First-principles data

clean (110) surface of NiAl, Cl atom (in Cl3Ge; bonded to Ge) of reacted GeCl4 (split into Cl3Ge (on Al and Ni) and Cl (on Al and Ni)), surface concentration Γ = 1.08 nm⁻² / r²SCAN ΔSCF on r²SCAN+rVV10 geometries (remark: not checked against measurements; other products may be lower) / Cl 2p3/2 CLS vs. Ge-bonded Cl in gas-phase GeCl4 (WF of the adsorbate-free surface added): -3.01 eV / initial-state component of the Cl 2p3/2 binding energy shift with respect to Cl bound to Ge in gaseous GeCl4, vacuum-referenced by adding the adsorbate-free surface's work function: -0.63 eV / Cl 2p3/2 BE shift due to final-state effects, referenced to Cl bound to Ge in GeCl4 vapor (WF of the adsorbate-free surface added to the BE): -2.38 eV
amorphous indium gallium zinc oxide with an atomic ratio of In:Ga:Zn = 1:2:1, H atom (neighbours Zn at 1.67 Å (which has 3 O), Ga at 1.86 Å (4 O); nearest O at 2.47 and 2.63 Å) at interstitial H (charge -1; as H on metal; nearest metals Zn at 1.7 Å, Ga at 1.9 Å, Zn at 2.6 Å, Ga at 2.9 Å and In at 3.0 Å) / LAK on r²SCAN geometries (remark: such values missed their lab check, which had only other elements; a learned potential made the glass; usually not the lowest form at this charge; includes a lasting rearrangement of the glass) / quadrupolar coupling C_Q(²H): 0.057 MHz / electric field gradient asymmetry parameter: 0.23
initially clean RuAl(110) after adsorption of 12.0 Br atoms per nm², reaction HBr(g) → Br(surface) + 1/2 H2(g), 1.00 nm^2 surface supercell / rev-vdW-DF2//r²SCAN+rVV10 (remark: r2SCAN+rVV10 missed its lab check; a rebuilt layer, which a real surface needn't reach; r2SCAN+rVV10's magnetism here may be an artefact) / mean energy change of the reaction on going from zero to this coverage: -1.16 eV
amorphous Al2O3 with 7.2 OH per nm², reaction [C6H6N]* + MoOCl4 → Cl* + [C6H6N]MoOCl3 at a full inhibitor layer of aniline (bound by aniline + OH* → C6H6N* + H2O; 4.5 per nm²), 1.11 nm² cell / r²SCAN+rVV10 (remark: not checked against measurements; in the adsorbed product the ligand only bridges to the surface; one patch of a glass that a learned potential made; the slab has a lower form) / final-state energy with products adsorbed, relative to reactants at infinite separation: 2.25 eV
Au(111) with a terrace F coverage of 0.9 nm⁻², etch step *Au + *F → AuF(g) (the Au is an adatom, and takes F from the terrace), 1.16 nm^2 surface supercell / r²SCAN+rVV10 (remark: not checked against measurements; a higher saddle may lie on the way) / barrier height: 0.06 eV / reverse barrier from the adsorbed products: 0.15 eV / overall barrier including desorption (largest rise from any state to a later one): 2.82 eV
gas-phase reaction e + MnOCl → MnO + Cl⁺ + 2e / PBE0-D3(BJ)//ωB97X-D3(BJ) (remark: not checked against measurements) / minimum energy thermochemically required for the reaction at 0 K: 16.69 eV
transition state in the aqueous oxidation of the Si-Sn bond of SiH3-SnH3 (a cluster model of SiGeSn) by peracetic acid, 3 further explicit waters, etchant at 1 mol/L, one-step oxidation; at this point: Si-O forms, Sn-O forms, Si-Sn breaks, O-O breaks and 2 H transfers / ωB97M-V/SMD//B3LYP-D4 / Si(central)–Sn(leaving) Wiberg index: 0.76 / central Si atomic charge (IAO): 0.57 e / IAO partial charge of the leaving tin atom: 0.42 e / Wiberg index of the developing Si···O bond: 0.41
gaseous Mg(OH)2 / PBE0-D3(BJ) / dipole moment μ: 0.12 D / ε_HOMO: -7.94 eV / calculated HOMO–LUMO gap: 6.76 eV / ZPVE: 62.4 kJ mol⁻¹ / S°_298: 295 J/(mol K) / harmonic wavenumber of the most intense infrared absorption: 199 cm⁻¹
indium zinc oxide (amorphous, 1 In per 3 Zn), O atom (bonded to 2 In and 2 Zn; 3.41 Å from the defect) at interstitial H (charge -1; as H on metal; nearest metals Zn at 1.6 Å, Zn at 1.8 Å, Zn at 1.8 Å, Zn at 2.5 Å and Zn at 3.3 Å) / LAK on r²SCAN geometries (remark: such values missed their lab check; a learned potential made the glass; usually not the lowest form at this charge) / ¹⁷O NMR quadrupolar coupling parameter C_Q: 1.28 MHz
freestanding HfO2 membrane with (010) faces and 4 cation layers, derived from the polar oIII polymorph (Pca2_1), c as the polar axis, lateral cell dimensions optimized, areas of the unrelaxed slab, no adsorbates / HSE06 on r²SCAN+rVV10 geometries (remark: not checked against measurements; the k-mesh can miss a band edge) / bulk-referenced electron affinity (average of the two surfaces): 2.57 eV
reduced-density amorphous InGaZnO4 (ρ = 5.24 g cm⁻³), O atom (bonded to 1 In and 2 Ga; 3.83 Å from the defect) at interstitial H (charge -1; as H on metal; nearest metals In at 1.8 Å, In at 2.9 Å, Zn at 3.3 Å, In at 3.4 Å and Zn at 3.5 Å) / r2SCAN (remark: such values missed their lab check; a learned potential made the glass; usually not the lowest form at this charge) / ¹⁷O NMR quadrupolar coupling parameter C_Q: 4.70 MHz / electric field gradient asymmetry parameter: 0.49
SiH2N(CH3)2(a) → SiHN(CH3)2(a) + H(a) on the Si-terminated (10-12) face of NbSi2 / rev-vdW-DF2 (remark: this method missed its lab check) / energy barrier for the surface reaction from the adsorbed initial state: 0.31 eV
C substituted for Si at the (101) twin boundary in TiSi2 (C54 structure), 2.49 solute atoms per nm², axes named a < b < c / r²SCAN + Landauer transport (remark: this method missed its lab check on pure metals' clean boundaries; may not be converged) / ΔRA relative to the clean boundary: 0.29 fΩ m² / area-normalized resistance: 1.27 fΩ m² / 1 − T̄ (T̄ = mean electron transmission probability): 45.0 % / area-normalized Landauer conductance: 0.3539 ×10¹⁵ S/m²
CH3CNCH3 adsorbate on the Al/Sc-terminated Al3Sc(111) facet / rev-vdW-DF2 (remark: this method missed its lab check) / formation energy (gas-phase references: CH4, NH3, H2): 2.07 eV
(Al, Mo) co-doped anatase TiO2 (2 Al_Ti + 1 Mo_Ti in 8 f.u.), lowest-energy ordering found, mechanically free, monoclinic Cm, ideal anatase axes chosen so that a ≤ b / PBEsol (remark: the same calculation in PBEsol on the r2SCAN+rVV10 structure missed its lab check) / ε∞ along a: 5.95 / high-frequency dielectric constant along b: 5.94 / high-frequency dielectric constant along c: 5.72
bare TiN(100) slab, bis(tert-butylimido)bis(dimethylamido)molybdenum adsorbed on a full inhibitor layer of acetic acid (bound by AcOH → C2H3O2* + ½ H2; 5.6 per nm²), less one molecule per cell,, simulation cell cross-section 1.78 nm² / r²SCAN+rVV10 / closest approach of the molecule's H to any surface Ti atom: 2.49 Å / Mo height of the precursor above the pristine layer's top heavy atom: 1.9 Å / Bader charge of the adsorbate: 0.02 e
bare W(110) slab, reaction [S]* + HfCl4 → Cl* + [S]HfCl3* at a full inhibitor layer of benzenethiol (bound by PhSH → C6H5* + S* + ½ H2; 2.0 per nm²), simulation cell cross-section 1.48 nm² / r²SCAN+rVV10 / qB(reacting W, TS) from Bader charge analysis: 0.28 e / qB(reacting S, TS) from Bader charge analysis: -1.02 e / qB(reacting Hf, TS) from Bader charge analysis: 2.36 e / qB(reacting Cl, TS) from Bader charge analysis: -0.62 e
(001)-oriented Si with an otherwise Cl-saturated 2×1 surface reconstruction, reaction Si3H8(g) → Si2H5* + SiH3* (dissociative adsorption) at the two atoms of one dimer (bare Si and bare Si), slab area 2.36 nm² per cell / HSE06-D3(BJ)//r²SCAN+rVV10 (remark: not checked against measurements) / energy of adsorption of the unreacted species (exothermic taken as negative): -0.95 eV / reaction energy relative to the separated reactants: -2.98 eV
H2 adsorbate on the Al/Rh-terminated RhAl(110) facet / detailed balance with unit sticking on rev-vdW-DF2 (remark: this method missed its lab check on binding energies) / log10 k_des (s⁻¹) at 200 °C: 9.4 / log10 k_des (s⁻¹) at 300 °C: 10.3 / log10 k_des (s⁻¹) at 400 °C: 10.9
F on O's site in amorphous In-Ga-Zn oxide (In:Ga:Zn = 4:2:3), at an O site originally bonded to Ga at 1.88 Å, Zn at 2.05 Å, Zn at 2.06 Å, In at 2.41 Å / r2SCAN (remark: a learned potential made the glass; not checked against measurements; one site in one model; in a larger cell the conduction band may take its electrons) / E_CBM - E(+1/-1): -0.83 eV
gas-phase dissociation Ir(EtCp)(C2H4)2 → Ir(EtCp)(C2H4) + C2H4 / ωB97M-V//ωB97X-D3(BJ) (remark: not checked against measurements) / bond dissociation energy D_0: 2.07 eV
m-phase Hf0.5Zr0.5O2 (P21/c) with a germanium content of 6.25% of all cations, 0% biaxial strain relative to the polar phase's (001) plane, lowest-energy orientation for this phase, one Hf15Zr15Ge2O64 SQS cell / LDA (remark: not checked against measurements) / mean static k value at fixed strain: 18.8 / out-of-plane static dielectric constant (constant strain, long axis parallel to the film normal, twofold axis perpendicular to it): 15.7 / average ion-clamped dielectric constant ε∞: 5.16 / lowest principal clamped static permittivity ε^S: 15.5 / intermediate principal value of the clamped static dielectric tensor: 20.1 / maximum principal value of the clamped static dielectric tensor (constant strain): 20.9
reaction Ru(cymene)(tmm)(g) + 28 O3(g) → Ru(s) + 14 CO2(g) + 10 H2(g) + 28 O2(g), cymene: p-cymene, tmm: trimethylenemethane / optB88-vdW//rev-vdW-DF2 (remark: this method missed its lab check, putting depositions too far uphill) / reaction energy (electronic): -93.08 eV / ΔrG at 200 °C, pi = 1 bar for every gas: -109.23 eV / ΔrG at 300 °C, pi = 1 bar for every gas: -112.33 eV / ΔrG at 400 °C, pi = 1 bar for every gas: -115.39 eV
hexagonal La2O3 in P-3m1, #164, nitrogen–nitrogen complex (N_O–N_O), lowest formation energy configuration for each q / r2SCAN (remark: not checked against measurements) / E(+3/+2) - E_VBM: 1.70 eV / ∂(ε(+3/+2) − E_VBM)/∂P: 9 meV/GPa / pressure coefficient of the energy separation from the (+3/+2) level up to the CBM: -7 meV/GPa
gaseous V(OMe), name: methoxovanadium / ωB97M-V//ωB97X-D3(BJ) / multiplicity of the most stable spin state: 5
the aqueous oxidation of the Ga-As bond of Ga(OH)2(H2O)-AsH2 (a cluster model of GaAs) by H2O2, 2 further explicit waters, etchant at 1 mol/L, multistep oxidation / ωB97M-V/C-PCM//B3LYP-D4 (remark: this method missed its lab check; probably too high, as this functional overestimates saddles with a long O-O bond; includes the metal's uptake of water; the metal may hold too few waters) / Gibbs energy of the first transition state relative to the separated reactants (As-O forms, O-O breaks and 2 H transfers, 25 °C): 103.3 kJ/mol
reaction CF3CF2CHF2(g) + e⁻ → CHF2CFCF3(g) + F⁻(g), parent molecule: 1,1,1,2,2,3,3-heptafluoropropane / ωB97M-V//ωB97X-D3(BJ) (remark: not checked against measurements) / minimum energy thermochemically required for the reaction at 0 K: 1.65 eV
anatase (TiO2), copper in an interstitial position (Cu_i) / r2SCAN (remark: the spin is unsure; a lower state may be missing) / unpaired electron count at charge +3: 0.0 / unpaired electron count at charge +2: 1 / unpaired electron count at charge +1: 0.0 / m_loc(Cu), q = +2, PAW-sphere projection: 0.59 μ_B
diamond (C), substitutional chlorine (Cl_C), charge 0, spin 3/2, about C2v symmetry, nucleus: C with 3 C at 1.47 to 1.51 Å and 1 Cl at 1.73 Å, 3.03 Å from the atom with the most spin, mean of 2 alike / HSE06 (remark: the ground state is unsure) / ¹³C Fermi contact term a: 46.5 MHz / dipolar part of the ¹³C hyperfine interaction, (A∥ − A_iso)/2: 11.6 MHz / Voronoi spin population of the atom: 0.290 electrons / integrated s spin density inside the atomic PAW sphere: 0.024 electrons / integrated p spin density inside the atomic PAW sphere: 0.179 electrons
SiCl4 adsorbed on the Co(0001) surface / r²SCAN+rVV10//rev-vdW-DF2 (remark: the same calculation in rev-vdW-DF2 missed its lab check on binding energies) / free energy of adsorption with harmonic vibrational contributions at 200 °C and 10 Pa: 0.63 eV / free energy of adsorption with harmonic vibrational contributions at 300 °C and 10 Pa: 0.85 eV / free energy of adsorption with harmonic vibrational contributions at 400 °C and 10 Pa: 1.08 eV
indium zinc oxide (amorphous, 1 In per 5 Zn), Zn atom (bonded to 3 O; to 4 O without the defect; 3.74 Å from the defect) at an O vacancy holding one H (charge -1; as H on metal; the missing O was bonded to 1 In and 3 Zn; nearest metals Zn at 1.8 Å, Zn at 2.2 Å, In at 2.3 Å, Zn at 2.5 Å and Zn at 3.1 Å) / LAK on r²SCAN geometries (remark: such values missed their lab check; a learned potential made the glass; it may ionize in a larger cell; metals trap two of the electrons, and in HSE06 such forms are almost never as stable as charge +1) / QCC C_Q for Zn-67: 22.7 MHz
gaseous SiMe2(dmp), name: (3-dimethylaminopropyl)dimethylsilicon / ωB97M-V//ωB97X-D3(BJ) (remark: not checked against measurements) / adiabatic electron affinity Eea: 0.98 eV